LC-ωPBE-D3(BJ)/SMD//B3LYP-D4 predicts that the aqueous oxidation of the Si-Si bond of Si(OH)3-Si(SiH3)2GeH3 (a cluster model of SiGe) by H2O2 (3 further explicit waters, etchant at 1 mol/L, multistep oxidation) (remark: this method missed its lab check; in ωB97M-V/SMD it lies below a neighboring minimum, so is no barrier from that side) has a Gibbs energy of activation for TS1 measured from the separated reactants (Si-O formation and H transfer, 25 °C) of 71.9 kJ mol⁻¹.

LC-ωPBE-D3(BJ)/SMD//B3LYP-D4 gives the Hf–O scission reaction between HF and a water-solvated hafnium silicate cluster (Hf(OH)3-OSi(OH)3) (3 added explicit waters, c(etchant) = 1 mol/L, via initial addition of the new group to the metal) (remark: this method missed its lab check; includes the metal's uptake of water; the metal may hold too few waters; forms with a further bridge, which can be much lower, were left out) an activation free energy from the separated reactants to the first transition state (Hf–F bond formation) at 25 °C of -15.7 kJ mol⁻¹ and a Gibbs free energy of TS3 (Hf-O bond cleavage) relative to the separated reactants at 25 °C of -24.4 kJ mol⁻¹.

ωB97M-V/C-PCM//B3LYP-D4 gives Si-H bond cleavage in Si(OSiH3)(SiH3)2-H (cluster model of Si native oxide) by aqueous HF2⁻ (microsolvated by 3 extra waters, 1 mol/L etchant, associative route) (remark: this method missed its lab check; no saddle was found, so a constrained structure stands in for it) an activation free energy from the separated reactants to the first transition state (Si–F bond formation) at 25 °C of 38.5 kJ mol⁻¹.

r2SCAN-D4/SMD//B3LYP-D4 gives the aqueous oxidation of the Si(OH)2-Si back bond at an edge site of an H-capped Si10 cluster modelling silicon (100), by H2O2 with HF (3 additional explicit water molecules, 1 M preassociated etchant, stepwise oxidation) (remark: this method missed its lab check; in ωB97M-V/SMD it lies below a neighboring minimum, so is no barrier from that side) a Gibbs energy of activation for TS1 measured from the separated reactants (Si-O formation and H transfer, 25 °C) of 57.7 kJ mol⁻¹.

ωB97M-V/SMD//B3LYP-D4 predicts that aqueous-phase scission of the indium–phosphorus bond in In(OH)2(H2O)-PH2 (a molecular model for InP) by H2SO4 (1 M pre-complexed etchant, +3 explicit H2O, new metal-ligand bond forms first) (remark: this method missed its lab check; includes the metal's uptake of water; the metal may hold too few waters) has a ΔG‡ of the first step (H transfer) measured from the separated reactants at 25 °C of -14.5 kJ mol⁻¹, a G(INT1) − G(separated reactants), intact bond, metal with no new group other than water, 25 °C of -57.9 kJ mol⁻¹, a ΔG(separated reactants → transition state 2) for forming the In–O bond at 25 °C of -23.1 kJ mol⁻¹ and a Gibbs free energy of TS3 (In-P bond cleavage) relative to the separated reactants at 25 °C of -47.8 kJ mol⁻¹.

PBE0-D3(BJ)/SMD//B3LYP-D4 predicts that the wet-etch step in which aqueous H2O2 breaks the Sc-O bond of the Sc2O3 cluster model ScCl2(H2O)-OSc(OH)2(H2O) while keeping its own O-O bond (3 added explicit waters, c(etchant) = 1 mol/L, via initial addition of the new group to the metal) (remark: this method missed its lab check; in ωB97M-V/SMD it lies below a neighboring minimum, so is no barrier from that side; includes the metal's uptake of water; the metal may hold too few waters; forms with a further bridge, which can be much lower, were left out) has an activation free energy from the separated reactants to the first transition state (Sc–O bond formation) at 25 °C of -59.9 kJ mol⁻¹ and a ΔG of TS2 vs. separated reactants (H transfer, 25 °C) of -83.2 kJ mol⁻¹.

LC-ωPBE-D3(BJ)/SMD//B3LYP-D4 gives Si-N bond breaking by F⁻(aq) in SiBN modeled as a SiF3-NHBH2 cluster (microsolvated by 3 extra waters, 1 mol/L etchant, associative route) (remark: this method missed its lab check; no saddle was found, so a constrained structure stands in for it) an activation free energy from the separated reactants to the first transition state (Si–F bond formation) at 25 °C of 25.3 kJ mol⁻¹.

ωB97M-V/C-PCM//B3LYP-D4 predicts that the aqueous oxidation of the Si-Si bond of SiF2-Si on an edge of a ten-atom cage cut from silicon and capped with H, as on a (100) face (a cluster model of silicon) by H2O2 with HF (3 further explicit waters, etchant at 1 mol/L, its parts already together, multistep oxidation) (remark: this method missed its lab check; in ωB97M-V/SMD it lies below a neighboring minimum, so is no barrier from that side) has a Gibbs energy of activation for TS1 measured from the separated reactants (Si-O formation and H transfer, 25 °C) of 46.6 kJ mol⁻¹.

ωB97M-V/SMD//B3LYP-D4 gives Ge-N bond breaking by aqueous HCl etchant on surface-oxidized Ge nitride (surface cluster model GeF3-NH2) (explicit solvation by 3 extra waters, 1 molar etchant in preassociated form, associative channel) (remark: this method missed its lab check; no saddle was found, so a constrained structure stands in for it) an activation free energy from the separated reactants to the first transition state (Ge–Cl bond formation) at 25 °C of 31.1 kJ mol⁻¹.

ωB97M-V/SMD//B3LYP-D4 predicts that the aqueous cleavage of the Si-O bond of SiF3-OSiH3 (a cluster model of SiO2) by HF (6 further explicit waters, etchant at 1 mol/L, associative path) (remark: this method missed its lab check; no saddle was found, so a constrained structure stands in for it) has an activation free energy from the separated reactants to the first transition state (Si–F bond formation) at 25 °C of 31.9 kJ mol⁻¹.

ωB97M-V/C-PCM//B3LYP-D4 predicts that H2O2/F⁻ oxidation of the Si-Si bond in the silicon cluster model SiH2(OH)-SiH3, in water (3 additional explicit water molecules, 1 M preassociated etchant, stepwise oxidation) (remark: this method missed its lab check; the vibrations don't confirm a saddle) has a Gibbs energy of activation for TS1 measured from the separated reactants (Si-O formation and H transfer, 25 °C) of 49.7 kJ mol⁻¹.

PBE0-D3(BJ)/SMD//B3LYP-D4 gives the aqueous cleavage of the Si-C bond of SiF3-CH2Cl (a cluster model of a low-k film, as made or after a plasma) by OH⁻ (3 further explicit waters, etchant at 1 mol/L, associative path) (remark: this method missed its lab check; no saddle was found, so a constrained structure stands in for it; in ωB97M-V/SMD it lies below a neighboring minimum, so is no barrier from that side) a Gibbs energy of activation for TS1 measured from the separated reactants (Si-O formation and H transfer, 25 °C) of 31.6 kJ mol⁻¹.

ωB97M-V/C-PCM//B3LYP-D4 gives the aqueous cleavage of the Ge-H bond of Ge(SiH3)3-H (a cluster model of SiGe) by OH⁻ with N(CH3)4⁺ (3 further explicit waters, etchant at 1 mol/L, its parts already together, direct path with no adduct) (remark: this method missed its lab check; no saddle was found, so a constrained structure stands in for it) a G_rel of the first TS (Ge-O forming, Ge-H breaking) at 25 °C, referenced to the free reactants of 120.3 kJ mol⁻¹.

ωB97M-V/SMD//B3LYP-D4 predicts that the aqueous cleavage of the Si-H bond of SiH(SiH3)(OH)-H (a cluster model of silicon) by F⁻ (3 further explicit waters, etchant at 1 mol/L, associative path) (remark: this method missed its lab check; no saddle was found, so a constrained structure stands in for it) has an activation free energy from the separated reactants to the first transition state (Si–F bond formation) at 25 °C of 48.0 kJ mol⁻¹.

ωB97M-V/C-PCM//B3LYP-D4 predicts that the aqueous oxidation of the Si-C bond of SiF3-CH2SiH3 (a cluster model of SiC or SiCO) by H2O2 with F⁻ (3 further explicit waters, etchant at 1 mol/L, its parts already together, multistep oxidation) (remark: this method missed its lab check; no saddle was found, so a constrained structure stands in for it; in ωB97M-V/SMD it lies below a neighboring minimum, so is no barrier from that side) has an activation free energy from the separated reactants to the first transition state (Si–F bond formation) at 25 °C of 29.6 kJ mol⁻¹.

LC-ωPBE-D3(BJ)/SMD//B3LYP-D4 predicts that the H3PO4-driven aqueous cleavage of the Si-N bond in the Si-rich SiN_x model cluster Si(SiH3)2(NH2)-NHSiH3 (microsolvated by 3 extra waters, 1 mol/L etchant, associative route) (remark: this method missed its lab check; no saddle was found, so a constrained structure stands in for it) has an activation free energy from the separated reactants to the first transition state (Si–O bond formation) at 25 °C of 15.2 kJ mol⁻¹ and a Gibbs free energy of TS3 (Si-N bond cleavage) relative to the separated reactants at 25 °C of -11.4 kJ mol⁻¹.

DLPNO-CCSD(T)/CBS//B3LYP-D4 plus ωB97M-V/SMD solvation gives H2O2 oxidation of the Si-Si bond in SiH3-SiH3, a cluster model of silicon, in water (with 4 extra water molecules treated explicitly, 1 mol L⁻¹ etchant, oxidation via a multistep mechanism) (remark: this method missed its lab check; in ωB97M-V/SMD it lies below a neighboring minimum, so is no barrier from that side) a Gibbs energy change at 25 °C on going from the separated reactants to transition state 1 (Si-O formation accompanied by 2 H transfers) of 103.2 kJ mol⁻¹.

ωB97M-V/SMD//B3LYP-D4 predicts that the breaking of the Ge-O bond in a cluster model of SiGe, Ge(SiH3)3-OH, by HF with H3O⁺ participation in the aqueous phase (explicit solvation by 3 extra waters, 1 molar etchant in preassociated form, associative channel) (remark: this method missed its lab check; no saddle was found, so a constrained structure stands in for it) has a Gibbs energy of activation for TS1 measured from the separated reactants (Ge-F formation and H transfer, 25 °C) of 27.6 kJ mol⁻¹.

ωB97M-V/C-PCM//B3LYP-D4 predicts that Si-O bond breaking by F⁻(aq) in SiO2 modeled as a SiF3-OSiH3 cluster (with 1 more explicit water and 1 M etchant, adduct-forming associative path) (remark: this method missed its lab check; no saddle was found, so a constrained structure stands in for it; with so few waters the separated reactants lie too high, so the etchant seems too reactive) has a Gibbs energy of activation for TS1 measured from the separated reactants (Si-O formation and H transfer, 25 °C) of 24.9 kJ mol⁻¹.

ωB97M-V/C-PCM//B3LYP-D4 gives nucleophilic cleavage of the Si–Br bond in Si(SiH3)3–Br (a cluster model for Si following a halogen etch) by the F⁻ anion in aqueous media (with 1 more explicit water and 1 M etchant, adduct-forming associative path) (remark: this method missed its lab check; no saddle was found, so a constrained structure stands in for it; in ωB97M-V/SMD it lies below a neighboring minimum, so is no barrier from that side; with so few waters the separated reactants lie too high, so the etchant seems too reactive) an activation free energy from the separated reactants to the first transition state (Si–F bond formation) at 25 °C of 20.6 kJ mol⁻¹.

r2SCAN-D4/SMD//B3LYP-D4 predicts that Sc-O bond breaking by F⁻(aq) in Sc2O3 modeled as a Sc(OH)F(H2O)-OSc(OH)2(H2O) cluster (3 added explicit waters, c(etchant) = 1 mol/L, via initial addition of the new group to the metal) (remark: this method missed its lab check; includes the metal's uptake of water; the metal may hold too few waters; forms with a further bridge, which can be much lower, were left out) has an activation free energy from the separated reactants to the first transition state (Sc–F bond formation) at 25 °C of -36.4 kJ mol⁻¹ and a ΔG of TS2 vs. separated reactants (Sc–O cleavage, 25 °C) of -50.3 kJ mol⁻¹.

r2SCAN-D4/SMD//B3LYP-D4 predicts that neutral Ge–O bond hydrolysis in Ge(OH)3–OGe(OH)3 (GeO2 cluster model) in water (model with 4 extra explicit waters, reacting associatively in pure water) (remark: this method missed its lab check; in ωB97M-V/SMD it lies below a neighboring minimum, so is no barrier from that side) has an activation free energy from the separated reactants to the first transition state (Ge–O bond formation) at 25 °C of 14.0 kJ mol⁻¹, a ΔG of TS2 vs. separated reactants (H transfer, 25 °C) of 19.4 kJ mol⁻¹, a free energy of the H-transfer transition state TS3 relative to the isolated reactants at 25 °C of 22.6 kJ mol⁻¹ and a free energy of the Ge–O bond-breaking transition state TS4 relative to the isolated reactants at 25 °C of 20.3 kJ mol⁻¹.

PBE0-D3(BJ)/SMD//B3LYP-D4 predicts that Ge-Ge bond cleavage by F⁻ in the germanium cluster model GeH2(GeH3)-GeH3 in water (4 additional explicit water molecules, 1 M etchant, direct pathway without adduct formation) (remark: this method missed its lab check; no saddle was found, so a constrained structure stands in for it) has a Gibbs energy at 25 °C of transition state 1 (Ge–F formation with Ge–Ge scission) with respect to the infinitely separated reactants of 145.9 kJ mol⁻¹ and a ΔG(separated reactants → transition state 2) for forming the Ge–O bond at 25 °C of 144.5 kJ mol⁻¹.

r2SCAN-D4/SMD//B3LYP-D4 gives the aqueous cleavage of the Si-H bond of Si(SiH3)(SnH3)(OH)-H (a cluster model of SiGeSn) by F⁻ (3 further explicit waters, etchant at 1 mol/L, associative path) (remark: this method missed its lab check; no saddle was found, so a constrained structure stands in for it) an activation free energy from the separated reactants to the first transition state (Si–F bond formation) at 25 °C of 34.6 kJ mol⁻¹.

ωB97M-V/SMD//B3LYP-D4 predicts that the aqueous cleavage of the Ge-O bond of GeH(GeH3)2-OH (a cluster model of germanium) by acid hydrolysis with H3O⁺ (3 further explicit waters, etchant at 1 mol/L, associative path) (remark: this method missed its lab check; no saddle was found, so a constrained structure stands in for it) has an activation free energy from the separated reactants to the first transition state (Ge–O bond formation) at 25 °C of 22.2 kJ mol⁻¹ and a ΔG of TS2 vs. separated reactants (Ge–O cleavage, 25 °C) of 25.2 kJ mol⁻¹.

PBE0-D3(BJ)/SMD//B3LYP-D4 predicts that the aqueous cleavage of the Zn-O bond of Zn(OH)(H2O)2-OZn(OH)(H2O)2 (a cluster model of an oxide of In, Ga, Zn or Sn, such as IGZO or ITO) by HO2⁻ (keeping its O-O bond) (3 further explicit waters, etchant at 1 mol/L, a path on which the metal first binds the new group) (remark: this method missed its lab check; in ωB97M-V/SMD it lies below a neighboring minimum, so is no barrier from that side; includes the metal's uptake of water; the metal may hold too few waters; forms with a further bridge, which can be much lower, were left out) has a Gibbs energy of activation for TS1 measured from the separated reactants (Zn-O formation and H transfer, 25 °C) of -30.7 kJ mol⁻¹.

PBE0-D3(BJ)/SMD//B3LYP-D4 gives the aqueous cleavage of the Si-N bond of Si(NHSiH3)2(NH2)-NH2 (a cluster model of silicon nitride) by H3PO4 (3 further explicit waters, etchant at 1 mol/L, associative path) (remark: this method missed its lab check; no saddle was found, so a constrained structure stands in for it) an activation free energy from the separated reactants to the first transition state (Si–O bond formation) at 25 °C of 9.5 kJ mol⁻¹.

LC-ωPBE-D3(BJ)/SMD//B3LYP-D4 gives the Si–Si bond-breaking reaction between OH⁻ and SiF3-Si(SiH3)(GeH3)2, a cluster model for SiGe, in water (microsolvated by 3 extra waters, 1 mol/L etchant, associative route) (remark: this method missed its lab check; no saddle was found, so a constrained structure stands in for it) a Gibbs energy of activation for TS1 measured from the separated reactants (Si-O formation and H transfer, 25 °C) of 40.2 kJ mol⁻¹.

ωB97M-V/C-PCM//B3LYP-D4 gives the reaction in water of the OH⁻ anion with the silicon nitride model compound SiF3-N(SiH3)2 to break the Si–N bond (microsolvated by 6 extra waters, 1 mol/L etchant, associative route) (remark: this method missed its lab check; no saddle was found, so a constrained structure stands in for it) a Gibbs energy change at 25 °C on going from the separated reactants to transition state 1 (Si-O formation accompanied by 2 H transfers) of 33.6 kJ mol⁻¹.

ωB97M-V/SMD//B3LYP-D4 gives aqueous Si–H hydrolysis on silicon with H3PO4 as promoter (cluster model: Si(SiH3)(OH)2-H) (microsolvated by 3 extra waters, 1 mol/L etchant, associative route) (remark: this method missed its lab check; in ωB97M-V/SMD it lies below a neighboring minimum, so is no barrier from that side) a Gibbs energy of activation for TS1 measured from the separated reactants (Si-O formation and H transfer, 25 °C) of 85.3 kJ mol⁻¹.

r2SCAN-D4/SMD//B3LYP-D4 gives the Hf–O scission reaction between H3PO4 and a water-solvated hafnium silicate cluster (HfF3-OSi(OH)3) (3 added explicit waters, c(etchant) = 1 mol/L, via initial addition of the new group to the metal) (remark: this method missed its lab check; includes the metal's uptake of water; the metal may hold too few waters; forms with a further bridge, which can be much lower, were left out) an activation free energy from the separated reactants to the first transition state (Hf–O bond formation) at 25 °C of -51.0 kJ mol⁻¹ and a G(first intermediate) − G(separated reactants) at 25 °C (intermediate with the bond intact and a new non-water group on the metal) of -63.4 kJ mol⁻¹.

DLPNO-CCSD(T)/CBS//B3LYP-D4 plus ωB97M-V/SMD solvation predicts that the aqueous cleavage of the Si-H bond of Si(SiH3)F2-H (a cluster model of silicon) by HF2⁻ with NH4⁺ (3 further explicit waters, etchant at 1 mol/L, its parts already together, associative path) (remark: this method missed its lab check; no saddle was found, so a constrained structure stands in for it) has an activation free energy from the separated reactants to the first transition state (Si–F bond formation) at 25 °C of 34.2 kJ mol⁻¹.